Simulation summary

compound, space group, system, functional, remark, result
m-hafnium dioxide, -, yttrium-for-hafnium substitution complexed with a nitrogen-for-oxygen substitution, r2SCAN meta-GGA, -, "lowest energy found relative to the nearest pair (charge -2, 4.6 Å apart) -0.21 eV; lowest energy found relative to the nearest pair (charge -2, 4.92 Å apart) -0.26 eV"
BN (boron nitride), -, "Znᵢ migration, hexagonal, charge state +2", RPA+ on r²SCAN's orbitals, this method missed its lab check, migration barrier (within the (0 0 1) plane) 0.32 eV
Na2Ba2UO2S4, P-1, "F on S's site, site 2i at 0.32 0.66 0.82", DD-RSH-CAM, -, transition level above valence band (+1/0) 1.13 eV; transition level below conduction band (+1/0) 2.53 eV
C40 chromium disilicide, -, antimony-for-silicon substitution, r²SCAN with HSE06 band edges, further charges may be stable, unpaired electrons (charge +1) 0.00; unpaired electrons (charge 0) 1
triclinic Li2 O4 Rb2 Si1, P-1, "silicon on the lithium site, Wyckoff site 2i, x = 0.43, y = 0.19, z = 0.44", r²SCAN with HSE06 band edges, further charges may be stable, transition level above valence band (+3/+1) 2.48 eV; transition level below conduction band (+3/+1) 3.25 eV
rhombohedral Sb3 Se8 V1, R-3m, -, r²SCAN+rVV10, -, layer thickness between outermost nuclei 3.34 Å; layer strain when freed -0.2 %; layer spacing in the crystal 6.18 Å; shortest contact between layers 3.64 Å
Ta4Zn3, P6/mmm, "(10-10) surface, ending in Ta over 2 Zn", r2SCAN meta-GGA, -, work function 3.93 eV
(0001)-oriented hexagonal Nb4 Ni1 S8 surface, P6₃/mmc, "top layer a half layer of Ni, then 4 S", r2SCAN meta-GGA, -, work function 5.17 eV